Simulation summary

Crystal; Symmetry; Functional; Linear pressure coefficient of Eg [meV/GPa]; Theoretical hydrostatic deformation potential of the gap (dE_g/dlnV) [eV]; Theoretical direct band gap deformation potential ∂Eg,dir/∂ln V [eV]; Inverse volume compressibility [GPa]
La2SiO4Se; Pbcm; r²SCAN; 37.7; -3.90; -4.68; 103
S3 Sc2; #2; r²SCAN; -36.1; 2.30; 0.92; 63.7